Simulation summary

monoclinic SbO(SO4)F (P21/c)
functional: G0W0@r²SCAN (with r²SCAN's spin-orbit coupling added)
computed direct QP gap (G₀W₀+SOC): 6.34 eV
computed Eg,dir − Eg (G0W0+SOC): 0.03 eV

ZnGeO3 (C2/c)
functional: G0W0@r²SCAN (with r²SCAN's spin-orbit coupling added)
computed direct QP gap (G₀W₀+SOC): 4.75 eV
computed Eg,dir − Eg (G0W0+SOC): 0.16 eV

rhombohedral caesium hexafluoroantimonate (R-3)
functional: G0W0@r²SCAN (with r²SCAN's spin-orbit coupling added)
computed direct QP gap (G₀W₀+SOC): 10.78 eV
computed Eg,dir − Eg (G0W0+SOC): 0.09 eV

AgReO4 (I41/a)
functional: G0W0@r²SCAN (with r²SCAN's spin-orbit coupling added)
computed direct QP gap (G₀W₀+SOC): 3.90 eV
computed Eg,dir − Eg (G0W0+SOC): 0.15 eV

ZnGa2SiAs4 (P-42m)
functional: G0W0@r²SCAN (with r²SCAN's spin-orbit coupling added)
computed direct QP gap (G₀W₀+SOC): 1.32 eV
computed Eg,dir − Eg (G0W0+SOC): 0.20 eV

beta-lithium metastannate
functional: G0W0@r²SCAN (with r²SCAN's spin-orbit coupling added)
computed direct QP gap (G₀W₀+SOC): 6.16 eV
computed Eg,dir − Eg (G0W0+SOC): 0.12 eV

monoclinic BiIn2O3F3 (P21/c)
functional: G0W0@r²SCAN (with r²SCAN's spin-orbit coupling added)
computed direct QP gap (G₀W₀+SOC): 4.09 eV
computed Eg,dir − Eg (G0W0+SOC): 0.10 eV

orthorhombic SrO3 (Aea2)
functional: G0W0@r²SCAN (with r²SCAN's spin-orbit coupling added)
computed direct QP gap (G₀W₀+SOC): 5.84 eV
computed Eg,dir − Eg (G0W0+SOC): 0.00 eV

PtP4F12 (I-43m)
functional: G0W0@r²SCAN (with r²SCAN's spin-orbit coupling added)
computed direct QP gap (G₀W₀+SOC): 8.24 eV
computed Eg,dir − Eg (G0W0+SOC): 0.00 eV

rhombohedral Na2Sr2HgPo2Te (R-3m)
functional: G0W0@r²SCAN (with r²SCAN's spin-orbit coupling added)
computed direct QP gap (G₀W₀+SOC): 1.76 eV
computed Eg,dir − Eg (G0W0+SOC): 0.00 eV

monoclinic Li2TlMgSbSe4 (Cm)
functional: G0W0@r²SCAN (with r²SCAN's spin-orbit coupling added)
computed direct QP gap (G₀W₀+SOC): 1.22 eV
computed Eg,dir − Eg (G0W0+SOC): 0.00 eV

trigonal Li2CdTe2 (P3m1)
functional: G0W0@r²SCAN (with r²SCAN's spin-orbit coupling added)
computed direct QP gap (G₀W₀+SOC): 2.18 eV
computed Eg,dir − Eg (G0W0+SOC): 0.00 eV

tetragonal Ca3GeSe3S (I-4)
functional: G0W0@r²SCAN (with r²SCAN's spin-orbit coupling added)
computed direct QP gap (G₀W₀+SOC): 2.18 eV
computed Eg,dir − Eg (G0W0+SOC): 0.00 eV

monoclinic Ag2MgSiSe3S (Cm)
functional: G0W0@r²SCAN (with r²SCAN's spin-orbit coupling added)
computed direct QP gap (G₀W₀+SOC): 2.23 eV
computed Eg,dir − Eg (G0W0+SOC): 0.04 eV

Bi2Al4O9 (Pbam)
functional: G0W0@r²SCAN (with r²SCAN's spin-orbit coupling added)
computed direct QP gap (G₀W₀+SOC): 4.70 eV
computed Eg,dir − Eg (G0W0+SOC): 0.00 eV

rhombohedral YSiTe3 (R-3)
functional: G0W0@r²SCAN (with r²SCAN's spin-orbit coupling added)
computed direct QP gap (G₀W₀+SOC): 2.20 eV
computed Eg,dir − Eg (G0W0+SOC): 0.32 eV

monoclinic HfGe3O8 (P2/c)
functional: G0W0@r²SCAN (with r²SCAN's spin-orbit coupling added)
computed direct QP gap (G₀W₀+SOC): 5.35 eV
computed Eg,dir − Eg (G0W0+SOC): 0.00 eV

BaLu2Te4 (R-3m)
functional: G0W0@r²SCAN (with r²SCAN's spin-orbit coupling added)
computed direct QP gap (G₀W₀+SOC): 2.31 eV
computed Eg,dir − Eg (G0W0+SOC): 0.79 eV

SiC (Pnma)
functional: G0W0@r²SCAN
computed direct QP gap (G₀W₀+SOC): 3.68 eV
computed Eg,dir − Eg (G0W0+SOC): 0.01 eV

monoclinic Ca2TiGeO6 (P21/c)
functional: G0W0@r²SCAN (with r²SCAN's spin-orbit coupling added)
computed direct QP gap (G₀W₀+SOC): 5.37 eV
computed Eg,dir − Eg (G0W0+SOC): 0.02 eV

orthorhombic RbAuO2 (Cmcm)
functional: G0W0@r²SCAN (with r²SCAN's spin-orbit coupling added)
computed direct QP gap (G₀W₀+SOC): 4.57 eV
computed Eg,dir − Eg (G0W0+SOC): 0.46 eV

tetragonal Ba3HgTe3 (P4/nmm)
functional: G0W0@r²SCAN (with r²SCAN's spin-orbit coupling added)
computed direct QP gap (G₀W₀+SOC): 2.12 eV
computed Eg,dir − Eg (G0W0+SOC): 0.32 eV

tetragonal CsBe4As3 (P4/mmm)
functional: G0W0@r²SCAN (with r²SCAN's spin-orbit coupling added)
computed direct QP gap (G₀W₀+SOC): 1.66 eV
computed Eg,dir − Eg (G0W0+SOC): 0.25 eV

monoclinic Ag2HgGeSe2S2 (C2)
functional: G0W0@r²SCAN (with r²SCAN's spin-orbit coupling added)
computed direct QP gap (G₀W₀+SOC): 1.05 eV
computed Eg,dir − Eg (G0W0+SOC): 0.00 eV

tetragonal CsIn4As3S2 (P-4m2)
functional: G0W0@r²SCAN (with r²SCAN's spin-orbit coupling added)
computed direct QP gap (G₀W₀+SOC): 1.13 eV
computed Eg,dir − Eg (G0W0+SOC): 0.00 eV

Zn2SnSiAs4 (I-4)
functional: G0W0@r²SCAN (with r²SCAN's spin-orbit coupling added)
computed direct QP gap (G₀W₀+SOC): 1.31 eV
computed Eg,dir − Eg (G0W0+SOC): 0.00 eV

triclinic dicesium dimolybdate (P-1)
functional: G0W0@r²SCAN (with r²SCAN's spin-orbit coupling added)
computed direct QP gap (G₀W₀+SOC): 7.09 eV
computed Eg,dir − Eg (G0W0+SOC): 0.02 eV

HfS2 (Fd-3m)
functional: G0W0@r²SCAN (with r²SCAN's spin-orbit coupling added)
computed direct QP gap (G₀W₀+SOC): 1.68 eV
computed Eg,dir − Eg (G0W0+SOC): 0.00 eV

Aurivillius-phase strontium bismuth tantalum oxide (Cmc21)
functional: G0W0@r²SCAN (with r²SCAN's spin-orbit coupling added)
computed direct QP gap (G₀W₀+SOC): 4.22 eV
computed Eg,dir − Eg (G0W0+SOC): 0.06 eV

wurtzite beryllium selenide (P63mc)
functional: G0W0@r²SCAN (with r²SCAN's spin-orbit coupling added)
computed direct QP gap (G₀W₀+SOC): 5.58 eV
computed Eg,dir − Eg (G0W0+SOC): 0.87 eV

BeSiN2 (Pna21)
functional: G0W0@r²SCAN
computed direct QP gap (G₀W₀+SOC): 7.75 eV
computed Eg,dir − Eg (G0W0+SOC): 0.18 eV

trigonal CaPbCdF6 (P-3m1)
functional: G0W0@r²SCAN (with r²SCAN's spin-orbit coupling added)
computed direct QP gap (G₀W₀+SOC): 6.94 eV
computed Eg,dir − Eg (G0W0+SOC): 1.05 eV